r2SCAN meta-GGA predicts that the point defect Cd_In (site 2 of 2) in InPd in P6/mmm, no. 191 (site fraction 1/18) has a lattice constant a of 5.601 Å, a lattice constant c of 4.485 Å, a mean distance from the doped site to its 6 nearest neighbours of 2.789 Å and a change in volume per atom of -0.019 %.

DFT (PBEsol) gives TiV5Co5Ir in Cm a mean distance from Ti to its 14 nearest neighbours of 2.688 Å and a mean distance from V to its 14 nearest neighbours of 2.679 Å.